Relaxed structures from a DFT study of a Si vacancy near the interface of SiO2 on relaxed Si0.75Ge0.25(001)

They can include metastable forms and reference structures, such as a clean host or a free molecule. Learned potentials proposed many of the starting structures, and made any amorphous part.

A periodic cell (Ge24H4O72Si111, charge +2), relaxed in r2SCAN:
211
Lattice="10.9898 0 0 0 10.9898 0 0.0872 0.6446 30.3031" pbc="T T T"
H 2.758 8.354 0.045
O 10.68 5.236 0.143
O 10.923 0.371 0.319
O 5.298 9.137 0.44
O 3.527 10.966 0.379
Ge 6.623 1.207 0.527
Ge 1.749 7.323 0.533
Si 4.701 4.71 0.696
Si 6.578 6.273 0.714
Si 0.963 1.543 0.815
Si 9.873 10.191 0.784
Si 9.52 4.372 0.876
Si 5.785 8.241 1.723
Si 2.753 0.415 1.786
Si 5.616 2.912 1.924
Si 2.893 5.708 1.892
Si 0.133 8.501 1.917
Si 8.215 0.215 2.051
Si 10.835 2.974 2.186
Si 8.226 5.676 2.248
Si 4.233 7.112 3.241
Si 1.559 9.835 3.225
Si 4.167 1.622 3.255
Si 1.46 4.338 3.261
Si 9.71 7.157 3.311
Si 6.96 9.673 3.275
Si 9.544 1.555 3.481
Si 6.951 4.167 3.454
Ge 5.519 0.126 4.596
Si 2.878 8.472 4.64
Ge 0.091 0.146 4.666
Si 2.824 2.975 4.655
Ge 0.072 5.706 4.664
Ge 5.538 5.656 4.684
Si 8.366 8.461 4.72
Si 8.295 2.921 4.881
Ge 6.891 1.493 6.123
Ge 1.463 1.586 6.071
Si 4.153 4.308 6.089
Si 9.709 4.322 6.12
Ge 1.482 7.105 6.054
Ge 6.996 7.05 6.087
Si 4.186 9.801 6.075
Si 9.707 9.794 6.113
Si 5.575 8.449 7.424
Si 2.837 0.179 7.464
Si 8.336 0.159 7.481
Si 5.522 2.94 7.463
Si 0.075 2.952 7.468
Si 2.817 5.688 7.451
Si 8.371 5.678 7.51
Si 0.084 8.437 7.481
Si 4.181 1.581 8.829
Si 9.685 1.572 8.806
Si 1.46 4.31 8.806
Si 6.973 4.261 8.792
Si 4.189 7.085 8.765
Si 1.464 9.788 8.827
Si 6.957 9.779 8.8
Si 9.73 7.074 8.872
Ge 5.558 5.691 10.14
Si 8.346 2.94 10.189
Si 2.806 2.978 10.194
Si 2.872 8.431 10.19
Si 8.312 8.438 10.174
Ge 0.072 11.171 10.198
Ge 5.574 11.176 10.182
Ge 0.14 5.647 10.283
Si 4.241 4.281 11.495
Si 9.665 9.77 11.535
Ge 1.476 1.597 11.619
Ge 6.971 1.588 11.597
Si 9.664 4.285 11.612
Ge 6.932 7.076 11.579
Si 4.195 9.805 11.56
Ge 1.641 7.014 11.71
Si 8.273 5.644 12.933
Si 5.462 8.395 12.944
Si 11.016 8.366 12.896
Si 2.857 11.16 12.943
Si 11.023 2.938 12.995
Si 5.531 3.015 12.98
Si 8.33 11.115 12.972
Si 3.908 6.996 14.114
Si 1.347 9.803 14.145
Si 4.239 1.565 14.289
Si 9.65 6.971 14.265
Si 6.939 9.703 14.275
Si 9.633 1.569 14.354
Si 6.856 4.411 14.352
Si 1.235 4.034 14.688
Si 2.591 8.377 15.506
Si 8.251 3.005 15.621
Si 8.31 8.344 15.626
Ge 5.336 5.794 15.683
Ge 5.668 11.146 15.655
Ge 11.029 11.113 15.661
Si 2.834 2.739 15.802
Ge 11.014 5.74 15.832
Ge 3.769 10.055 16.689
Si 1.992 0.708 16.882
Si 10.07 9.306 16.863
Si 7.094 1.556 17.015
Si 0.861 7.699 16.987
Si 4.17 4.226 17.087
Si 6.822 7.232 17.088
Ge 9.701 4.081 17.193
H 10.712 3.02 17.639
O 8.347 0.946 17.904
O 7.461 6.054 18.008
O 6.285 8.364 18.148
H 3.946 9.614 18.128
O 3.213 5.059 18.162
Si 5.448 2.608 18.28
O 9.687 9.737 18.404
O 1.851 0.596 18.533
O 1.095 7.58 18.621
O 4.315 1.482 18.667
Si 8.663 5.428 18.899
Si 8.799 10.915 19.084
O 2.186 2.928 19.314
O 0.803 5.088 19.272
O 9.706 6.595 19.348
Si 2.882 1.49 19.429
Si 2.298 4.508 19.395
Si 0.313 6.588 19.65
Si 6.414 9.03 19.634
O 7.418 10.291 19.644
O 6.082 3.12 19.671
O 4.953 9.544 20.132
O 9.674 0.686 20.219
O 8.018 4.765 20.223
Si 6.578 4.212 20.744
O 6.958 7.955 20.726
O 2.909 4.883 20.827
O 5.47 5.384 20.799
O 3.717 7.357 20.851
O 3.128 1.089 20.954
O 0.681 6.883 21.177
Si 4.048 5.868 21.388
Si 4.141 8.832 21.359
Si 10.24 11.292 21.703
O 2.837 9.656 21.806
O 0.839 0.493 21.93
O 9.941 9.716 21.861
O 6.746 3.459 22.143
Si 2.419 11.198 22.114
Si 6.704 7.999 22.342
O 5.226 8.647 22.569
Si 0.388 6.618 22.748
O 9.434 1.128 22.824
O 6.835 6.504 22.915
O 4.002 5.827 22.992
O 10.886 5.122 23.12
O 10.072 7.47 23.119
O 7.793 8.907 23.094
Si 9.403 8.915 23.151
O 2.969 0.578 23.58
O 1.717 6.967 23.609
O 4.975 2.217 23.719
Si 6.325 3.085 23.66
Si 9.043 1.822 24.235
Si 3.069 6.312 24.231
O 7.48 2.164 24.273
O 9.909 3.152 24.403
Si 10.012 4.744 24.439
Si 7.014 5.856 24.393
O 6.16 4.48 24.473
O 8.565 5.459 24.543
O 9.847 9.546 24.531
Si 3.924 1.381 24.617
O 2.765 5.021 25.133
O 3.868 7.395 25.124
O 3.009 2.433 25.424
O 9.325 0.888 25.512
O 6.468 6.943 25.473
O 4.656 11.423 25.719
O 10.817 5.187 25.764
Si 10.032 10.469 25.804
O 0.635 10.649 26.01
Si 3.142 3.852 26.167
Si 5.101 7.513 26.178
O 5.195 9.05 26.677
O 4.591 4.039 26.861
Si 4.48 10.465 27.027
O 9.386 9.776 27.121
Si 10.566 5.144 27.349
O 2.895 10.28 27.294
O 2.139 3.884 27.407
Si 1.408 10.857 27.413
O 4.845 6.588 27.483
O 9.074 5.68 27.701
O 1.31 1.422 27.786
O 10.694 3.63 27.959
Si 5.129 5.07 27.979
O 0.664 6.161 28.015
O 6.701 4.717 28.116
Si 1.154 2.947 28.245
O 5.069 11.08 28.431
O 0.612 9.996 28.535
Si 10.045 9.512 28.569
Si 7.945 5.45 28.824
O 10.084 7.975 29.028
O 4.436 4.921 29.442
Si 0.325 6.967 29.379
O 7.373 6.829 29.507
H 7.45 2.398 29.621
O 9.234 10.325 29.708
O 1.543 3.026 29.81
O 8.568 4.506 30.01
Si 5.08 11.225 30.061

A periodic cell (Ge24H4O72Si111, net moment 2 μB), relaxed in r2SCAN:
211
Lattice="10.9898 0 0 0 10.9898 0 0.0872 0.6446 30.3031" pbc="T T T"
O 10.692 5.216 0.129
H 2.764 8.346 0.053
O 10.949 0.352 0.333
O 5.32 9.132 0.439
O 3.542 10.961 0.391
Ge 6.645 1.199 0.543
Ge 1.765 7.318 0.57
Si 4.727 4.716 0.72
Si 6.597 6.283 0.747
Si 0.987 1.531 0.828
Si 9.897 10.187 0.836
Si 9.532 4.369 0.888
Si 5.805 8.248 1.742
Si 2.777 0.413 1.81
Si 5.64 2.909 1.94
Si 2.921 5.705 1.921
Si 0.158 8.497 1.959
Si 8.237 0.217 2.083
Si 10.859 2.97 2.188
Si 8.253 5.675 2.266
Si 4.197 1.613 3.278
Si 1.485 4.33 3.283
Si 4.265 7.111 3.266
Si 9.737 7.145 3.347
Si 6.982 9.669 3.301
Si 1.593 9.834 3.259
Si 9.578 1.558 3.506
Si 6.983 4.159 3.475
Ge 5.55 0.121 4.628
Ge 0.122 0.147 4.693
Si 2.853 2.968 4.676
Ge 5.572 5.65 4.707
Ge 0.106 5.695 4.696
Si 2.916 8.468 4.669
Si 8.39 8.453 4.747
Si 8.33 2.918 4.905
Ge 1.505 1.58 6.102
Si 4.189 4.296 6.116
Ge 7.026 7.036 6.117
Ge 1.525 7.093 6.084
Si 4.221 9.791 6.112
Si 9.743 9.784 6.137
Ge 6.927 1.491 6.151
Si 9.745 4.316 6.156
Si 2.88 0.176 7.496
Si 0.122 2.946 7.499
Si 5.563 2.928 7.489
Si 2.857 5.673 7.486
Si 8.405 5.669 7.539
Si 0.129 8.434 7.498
Si 5.603 8.427 7.461
Si 8.374 11.141 7.499
Si 9.73 1.561 8.829
Si 6.994 4.271 8.831
Si 4.228 7.059 8.821
Si 6.998 9.762 8.819
Si 4.211 1.582 8.868
Si 1.508 4.292 8.855
Si 9.786 7.059 8.886
Si 1.518 9.778 8.859
Si 8.39 2.932 10.191
Si 2.872 2.966 10.243
Ge 5.577 5.646 10.198
Si 2.897 8.41 10.23
Si 8.377 8.437 10.176
Ge 0.119 11.164 10.223
Ge 5.616 11.15 10.198
Ge 0.177 5.649 10.3
Ge 7.04 1.554 11.601
Si 9.717 4.264 11.62
Ge 7.003 7.057 11.566
Si 4.236 9.773 11.6
Si 9.719 9.757 11.572
Ge 1.516 1.591 11.654
Si 4.22 4.309 11.66
Ge 1.663 7.007 11.768
Si 5.611 2.936 12.93
Si 8.318 5.627 12.938
Si 0.055 8.354 12.915
Si 5.658 8.464 12.919
Si 0.12 2.985 13.029
Si 2.903 11.136 12.98
Si 8.426 11.157 12.966
Si 3.102 5.63 13.318
Si 1.428 9.725 14.177
Si 4.285 1.577 14.304
Si 9.704 1.617 14.329
Si 6.829 4.409 14.302
Si 9.684 6.959 14.286
Si 7.029 9.778 14.263
Si 1.502 4.279 14.478
Ge 5.111 5.858 15.431
Si 8.25 3.027 15.598
Si 2.638 8.324 15.641
Si 8.319 8.354 15.604
Ge 0.067 11.097 15.634
Ge 5.693 11.146 15.661
Si 2.807 2.757 15.751
Ge 0.072 5.714 15.837
Ge 3.772 10.083 16.702
Si 2.007 0.747 16.838
Si 10.061 9.321 16.858
Si 7.084 1.598 16.996
Si 4.11 4.273 17.006
Si 6.726 7.261 16.976
Si 0.834 7.711 17.009
Ge 9.689 4.138 17.145
H 10.652 3.07 17.672
O 7.35 6.063 17.901
O 8.298 1.015 17.968
O 3.15 5.046 18.145
O 6.228 8.374 18.095
Si 5.416 2.686 18.207
H 3.959 9.75 18.167
O 9.676 9.792 18.394
O 1.841 0.623 18.503
O 4.275 1.572 18.615
O 1.028 7.598 18.66
Si 8.576 5.451 18.791
Si 8.766 10.936 19.084
O 0.73 5.096 19.282
O 9.614 6.617 19.296
Si 2.857 1.525 19.392
O 2.11 2.94 19.369
Si 2.229 4.521 19.376
O 5.997 3.167 19.641
Si 0.214 6.592 19.633
Si 6.382 9.017 19.579
O 7.402 10.261 19.636
O 4.938 9.547 20.123
O 7.939 4.822 20.15
O 9.624 0.67 20.265
Si 6.526 4.251 20.693
O 6.907 7.92 20.668
O 2.841 4.918 20.812
O 5.415 5.418 20.806
O 3.65 7.38 20.843
O 3.154 1.091 20.911
O 0.556 6.881 21.178
Si 4.119 8.843 21.339
Si 3.984 5.89 21.369
Si 10.254 11.306 21.721
O 2.831 9.681 21.813
O 0.853 0.549 21.897
O 10.019 9.728 21.947
O 6.73 3.491 22.096
Si 2.43 11.234 22.079
Si 6.685 7.988 22.28
O 5.206 8.623 22.545
Si 0.324 6.613 22.748
O 9.475 1.142 22.867
O 6.855 6.512 22.895
O 3.959 5.845 22.979
O 7.77 8.933 22.992
O 10.831 5.116 23.133
O 10.03 7.471 23.185
Si 9.368 8.92 23.173
O 2.965 0.612 23.559
Si 6.318 3.108 23.608
O 1.667 6.957 23.596
O 4.984 2.219 23.685
O 7.481 2.201 24.232
Si 3.029 6.323 24.218
Si 9.038 1.837 24.259
O 6.125 4.492 24.435
Si 6.987 5.865 24.375
O 9.907 3.159 24.482
Si 9.985 4.754 24.473
Si 3.93 1.4 24.594
O 8.528 5.448 24.579
O 9.678 9.518 24.606
O 2.749 5.039 25.14
O 3.82 7.413 25.116
O 3.031 2.46 25.408
O 6.423 6.956 25.442
O 9.267 0.896 25.545
O 4.658 11.444 25.706
O 10.805 5.229 25.776
Si 9.952 10.466 25.841
O 0.568 10.619 25.994
Si 3.147 3.871 26.168
Si 5.063 7.527 26.159
O 5.163 9.066 26.653
O 4.593 4.067 26.865
Si 4.46 10.485 27.014
O 9.34 9.802 27.186
O 2.866 10.314 27.239
O 2.143 3.878 27.406
Si 10.572 5.177 27.366
Si 1.369 10.864 27.379
O 4.827 6.609 27.472
O 1.252 1.435 27.721
O 9.083 5.71 27.721
O 10.697 3.659 27.966
Si 5.134 5.099 27.986
O 0.683 6.186 28.02
O 6.709 4.757 28.105
Si 1.145 2.947 28.239
O 5.041 11.075 28.43
O 0.609 10.009 28.526
Si 10.044 9.52 28.611
Si 7.951 5.472 28.843
O 10.103 7.979 29.048
Si 0.348 6.973 29.403
O 4.455 4.949 29.452
O 7.38 6.848 29.525
H 7.47 2.381 29.629
O 1.559 2.983 29.794
O 9.247 10.319 29.762
O 8.569 4.515 30.016
Si 5.09 11.22 30.071

A periodic cell (Ge24H4O72Si111, charge -1, net moment 1 μB), relaxed in r2SCAN:
211
Lattice="10.9898 0 0 0 10.9898 0 0.0872 0.6446 30.3031" pbc="T T T"
H 2.747 8.3 0.05
O 10.604 5.241 0.138
O 10.953 0.375 0.293
O 5.278 9.087 0.431
O 3.497 10.917 0.38
Ge 6.602 1.16 0.531
Ge 1.743 7.284 0.58
Si 4.701 4.666 0.704
Si 6.572 6.238 0.741
Si 9.898 10.192 0.763
Si 0.977 1.543 0.858
Si 9.49 4.338 0.903
Si 5.77 8.198 1.732
Si 2.744 0.368 1.81
Si 5.6 2.86 1.935
Si 2.89 5.648 1.904
Si 0.117 8.478 1.927
Si 8.216 0.167 2.037
Si 10.812 2.942 2.211
Si 8.202 5.626 2.281
Si 1.551 9.788 3.247
Si 4.167 1.556 3.275
Si 1.455 4.287 3.284
Si 4.231 7.047 3.25
Si 9.704 7.107 3.326
Si 6.963 9.621 3.272
Si 9.529 1.501 3.492
Si 6.935 4.1 3.475
Si 2.872 8.401 4.644
Ge 5.523 11.047 4.614
Si 2.811 2.904 4.669
Ge 5.521 5.583 4.704
Ge 0.068 5.653 4.684
Si 8.35 8.397 4.733
Ge 0.073 11.08 4.681
Si 8.278 2.851 4.896
Ge 6.885 1.425 6.149
Ge 1.461 1.511 6.088
Si 4.142 4.225 6.112
Si 9.698 4.255 6.129
Ge 1.485 7.039 6.079
Ge 6.983 6.969 6.097
Si 4.191 9.704 6.084
Si 9.699 9.722 6.13
Si 5.507 2.847 7.486
Si 0.068 2.881 7.472
Si 2.812 5.606 7.473
Si 8.354 5.599 7.516
Si 5.559 8.338 7.455
Si 0.079 8.367 7.496
Si 2.833 11.064 7.455
Si 8.324 11.068 7.494
Si 4.155 1.455 8.829
Si 9.688 1.49 8.811
Si 1.447 4.229 8.821
Si 6.941 4.203 8.811
Si 4.186 6.967 8.83
Si 6.952 9.675 8.81
Si 9.723 6.987 8.873
Si 1.49 9.691 8.854
Si 2.803 2.85 10.151
Si 8.329 2.856 10.157
Ge 5.54 5.555 10.22
Si 2.853 8.312 10.243
Si 8.324 8.357 10.187
Ge 5.525 11.007 10.189
Ge 0.088 11.089 10.198
Ge 0.119 5.587 10.275
Ge 6.976 1.434 11.518
Ge 1.472 1.53 11.625
Si 4.15 4.113 11.575
Si 9.651 4.202 11.574
Ge 6.926 7.021 11.6
Si 9.713 9.677 11.558
Si 4.21 9.611 11.661
Ge 1.611 6.892 11.771
Si 5.549 2.758 12.88
Si 8.265 5.556 12.905
Si 0.037 8.284 12.948
Si 2.862 11.066 12.938
Si 8.372 11.082 12.891
Si 11.008 2.906 12.985
Si 5.515 8.236 13.114
Si 2.996 5.373 13.196
Si 6.664 4.36 14.161
Si 6.996 9.724 14.184
Si 1.309 9.815 14.174
Si 4.253 1.4 14.332
Si 9.522 1.63 14.262
Si 9.623 6.903 14.287
Si 1.414 4.122 14.445
Ge 4.811 5.868 14.896
Si 8.113 3.09 15.516
Si 8.258 8.339 15.57
Ge 10.849 11.17 15.599
Si 2.739 2.561 15.713
Ge 5.743 11.022 15.726
Ge 0.124 5.769 15.796
Si 2.427 9.229 16.126
Si 1.866 0.511 16.823
Si 4.038 4.254 16.764
Ge 4.665 9.052 16.814
Si 9.925 9.374 16.848
Si 7.079 1.635 16.998
Ge 9.54 4.303 17.019
Si 0.761 7.854 17.057
Si 6.728 7.766 17.257
H 10.388 3.222 17.701
O 3.076 5.044 17.91
O 8.305 1.192 18.036
O 7.126 6.344 18.011
Si 5.336 2.734 18.092
H 4.316 9.509 18.24
O 9.587 9.922 18.383
O 1.884 0.544 18.496
O 4.277 1.545 18.531
O 6.959 8.87 18.46
Si 8.419 5.585 18.696
O 0.933 7.638 18.701
Si 8.893 11.168 19.142
Si 2.246 4.56 19.212
O 0.722 5.096 19.194
Si 2.87 1.53 19.324
O 2.157 2.969 19.291
O 9.552 6.612 19.3
O 5.739 3.345 19.548
Si 0.155 6.556 19.612
Si 6.738 9.397 19.948
O 7.877 4.778 20.008
O 7.649 10.714 20.092
O 9.961 0.844 20.183
O 5.202 9.764 20.357
Si 6.452 4.309 20.599
O 2.934 5.081 20.579
O 5.506 5.59 20.84
O 3.814 7.547 20.828
O 3.129 1.147 20.877
O 7.212 8.241 20.988
O 0.537 6.773 21.168
Si 4.024 6.014 21.282
Si 4.292 8.96 21.437
Si 10.328 11.377 21.693
O 2.955 9.74 21.849
O 9.896 9.826 21.892
O 0.908 0.489 22.017
O 6.639 3.499 21.983
Si 2.497 11.274 22.085
Si 6.81 8.147 22.551
Si 0.279 6.587 22.74
O 5.286 8.696 22.721
O 9.524 1.274 22.776
O 3.88 5.881 22.889
O 6.954 6.615 23.003
O 9.996 7.5 23.096
O 10.767 5.107 23.174
Si 9.468 9.002 23.208
O 7.859 9.04 23.406
Si 6.296 3.159 23.517
O 3.02 0.649 23.568
O 1.609 6.936 23.616
O 4.972 2.276 23.701
O 7.485 2.273 24.11
Si 9.02 1.856 24.188
Si 3 6.303 24.178
O 6.119 4.534 24.358
Si 7.015 5.876 24.434
Si 9.986 4.727 24.541
O 10.171 9.568 24.521
Si 3.963 1.421 24.62
O 9.908 3.129 24.587
O 8.536 5.423 24.694
O 2.752 4.989 25.076
O 3.813 7.357 25.108
O 9.116 0.79 25.392
O 3.038 2.43 25.472
O 6.416 6.916 25.529
O 4.718 11.455 25.707
O 10.849 5.202 25.816
Si 10.05 10.537 25.777
O 0.575 11.005 26.066
Si 3.163 3.876 26.16
Si 5.033 7.499 26.177
O 5.154 9.046 26.631
O 4.628 4.093 26.81
Si 4.472 10.474 26.991
O 9.437 9.776 27.072
O 2.873 10.294 27.156
O 2.205 3.935 27.441
Si 10.607 5.127 27.402
Si 1.44 10.957 27.424
O 4.777 6.611 27.511
O 9.111 5.643 27.748
O 1.526 1.468 27.956
O 10.769 3.605 27.988
Si 5.13 5.092 27.978
O 6.709 4.762 28.085
O 0.702 6.142 28.065
Si 1.255 3 28.33
O 5.018 11.041 28.428
Si 10.089 9.525 28.53
O 0.652 10.019 28.481
Si 7.955 5.434 28.852
O 10.123 7.989 28.977
O 4.452 4.88 29.434
Si 0.326 6.964 29.415
O 7.397 6.813 29.534
H 7.399 2.343 29.6
O 9.279 10.345 29.66
O 1.583 3.112 29.901
O 8.543 4.457 30.023
Si 5.052 11.18 30.071

A periodic cell (Ge24H4O72Si111), relaxed in r2SCAN:
211
Lattice="10.9898 0 0 0 10.9898 0 0.0872 0.6446 30.3031" pbc="T T T"
H 2.739 8.35 0.017
O 10.659 5.235 0.125
O 10.917 0.374 0.297
O 5.289 9.133 0.425
O 3.515 10.964 0.367
Ge 6.614 1.213 0.527
Ge 1.737 7.324 0.53
Si 4.697 4.714 0.696
Si 6.573 6.275 0.712
Si 0.958 1.54 0.817
Si 9.868 10.196 0.781
Si 9.512 4.37 0.882
Si 5.776 8.241 1.719
Si 2.745 0.413 1.785
Si 5.604 2.916 1.923
Si 2.885 5.71 1.881
Si 0.123 8.504 1.913
Si 8.21 0.218 2.042
Si 10.833 2.974 2.181
Si 8.216 5.676 2.245
Si 4.219 7.112 3.234
Si 1.548 9.836 3.224
Si 4.157 1.623 3.251
Si 1.457 4.348 3.255
Si 9.7 7.161 3.308
Si 6.948 9.679 3.265
Si 9.535 1.56 3.475
Si 6.939 4.168 3.454
Ge 5.513 0.133 4.591
Si 2.814 2.982 4.648
Si 2.867 8.474 4.636
Ge 0.077 0.15 4.658
Ge 0.066 5.712 4.659
Ge 5.52 5.657 4.678
Si 8.351 8.467 4.71
Si 8.284 2.921 4.875
Ge 6.882 1.498 6.127
Ge 1.449 1.597 6.054
Si 4.146 4.305 6.096
Si 9.697 4.33 6.108
Ge 1.466 7.114 6.06
Ge 6.971 7.058 6.068
Si 4.173 9.81 6.065
Si 9.687 9.804 6.108
Si 2.825 0.198 7.443
Si 2.805 5.693 7.449
Si 5.564 8.464 7.412
Si 8.323 0.166 7.49
Si 5.52 2.931 7.475
Si 0.058 2.953 7.451
Si 8.342 5.684 7.477
Si 0.057 8.457 7.478
Si 4.187 7.103 8.75
Si 4.161 1.576 8.839
Si 9.675 1.585 8.816
Si 1.432 4.306 8.788
Si 6.974 4.273 8.793
Si 9.671 7.087 8.838
Si 1.45 9.825 8.807
Si 6.936 9.789 8.811
Ge 5.552 5.689 10.115
Si 2.834 8.449 10.144
Si 2.806 2.99 10.178
Si 8.351 2.956 10.21
Ge 0.069 5.666 10.203
Si 8.277 8.444 10.192
Ge 0.072 11.201 10.218
Ge 5.543 11.156 10.217
Si 4.109 4.425 11.497
Si 9.666 9.769 11.538
Ge 6.939 1.617 11.606
Ge 1.476 1.653 11.644
Si 9.701 4.298 11.632
Ge 1.642 6.938 11.571
Ge 6.887 7.07 11.602
Si 4.16 9.751 11.594
Si 5.469 3.094 12.948
Si 8.28 5.657 12.938
Si 0.063 8.322 12.858
Si 2.857 11.175 12.947
Si 5.321 8.245 13.012
Si 8.337 11.144 12.98
Si 0.204 3.126 13.072
Si 1.362 9.77 14.126
Si 6.889 9.662 14.232
Si 4.24 1.612 14.29
Si 9.721 1.657 14.309
Si 3.683 6.654 14.301
Si 9.677 6.976 14.272
Si 6.856 4.416 14.352
Si 1.702 4.515 14.544
Si 2.564 8.343 15.541
Si 8.273 3.01 15.608
Si 8.313 8.368 15.607
Ge 0.06 11.134 15.622
Ge 5.675 11.148 15.611
Si 2.855 2.818 15.796
Ge 0.058 5.737 15.845
Ge 5.385 5.773 15.773
Ge 3.753 10.073 16.642
Si 2.015 0.774 16.825
Si 10.062 9.353 16.843
Si 7.101 1.552 16.98
Si 0.808 7.729 16.993
Si 4.24 4.192 17.148
Si 6.854 7.247 17.097
Ge 9.723 4.122 17.168
H 10.719 3.056 17.637
O 8.338 0.961 17.916
O 7.491 6.107 18.066
H 3.95 9.662 18.09
O 3.278 5.041 18.226
O 6.305 8.394 18.152
Si 5.477 2.568 18.305
O 9.674 9.755 18.401
O 1.853 0.615 18.489
O 1.069 7.612 18.637
O 4.341 1.446 18.702
Si 8.69 5.411 18.9
Si 8.794 10.93 19.08
O 0.843 5.098 19.293
Si 2.886 1.468 19.407
O 2.208 2.918 19.367
Si 2.327 4.497 19.422
O 9.719 6.567 19.421
Si 6.425 9.043 19.634
O 6.135 3.022 19.72
Si 0.33 6.592 19.654
O 7.428 10.305 19.686
O 9.681 0.693 20.223
O 8.034 4.737 20.228
O 4.961 9.543 20.152
Si 6.612 4.162 20.744
O 6.959 7.959 20.733
O 5.481 5.316 20.808
O 3.107 1.034 20.936
O 2.906 4.871 20.878
O 3.763 7.33 20.864
O 0.716 6.901 21.185
Si 4.074 5.835 21.398
Si 4.157 8.815 21.366
Si 10.235 11.28 21.698
O 2.841 9.616 21.832
O 9.916 9.706 21.852
O 0.832 11.44 21.965
Si 2.418 11.164 22.109
O 6.797 3.451 22.173
Si 6.707 7.988 22.341
O 5.235 8.644 22.588
Si 0.419 6.625 22.743
O 9.433 1.115 22.829
O 6.827 6.489 22.912
O 4.039 5.816 23.009
O 10.908 5.131 23.119
O 10.114 7.482 23.147
O 7.8 8.871 23.118
Si 9.408 8.908 23.151
O 2.982 0.569 23.57
O 1.745 6.963 23.615
O 4.989 2.216 23.724
Si 6.347 3.073 23.673
Si 9.052 1.82 24.232
Si 3.094 6.305 24.232
O 7.482 2.132 24.304
O 9.895 3.168 24.369
Si 10.021 4.757 24.427
Si 7.023 5.852 24.39
O 6.19 4.464 24.497
O 8.582 5.484 24.537
O 9.838 9.572 24.523
Si 3.931 1.373 24.607
O 2.778 5.019 25.139
O 3.879 7.394 25.133
O 3.017 2.427 25.415
O 9.377 0.915 25.522
O 6.478 6.939 25.473
O 4.658 11.415 25.716
O 10.822 5.172 25.763
Si 10.05 10.478 25.8
O 0.657 10.626 26.002
Si 3.15 3.844 26.165
Si 5.115 7.509 26.181
O 5.21 9.047 26.68
O 4.597 4.03 26.861
Si 4.49 10.462 27.03
O 9.395 9.791 27.114
Si 10.567 5.131 27.349
O 2.906 10.264 27.293
O 2.143 3.872 27.401
Si 1.42 10.846 27.41
O 4.854 6.581 27.481
O 9.073 5.662 27.696
O 1.32 1.414 27.766
O 10.698 3.614 27.95
Si 5.134 5.062 27.982
O 0.664 6.15 28.01
O 6.706 4.708 28.11
Si 1.159 2.935 28.243
O 5.072 11.087 28.427
O 0.618 9.994 28.53
Si 10.048 9.514 28.565
Si 7.946 5.441 28.828
O 10.084 7.97 28.994
O 4.434 4.915 29.437
Si 0.322 6.965 29.374
O 7.372 6.823 29.498
H 7.421 2.39 29.603
O 9.235 10.324 29.698
O 1.549 3.013 29.802
O 8.566 4.495 30.008
Si 5.075 11.228 30.067
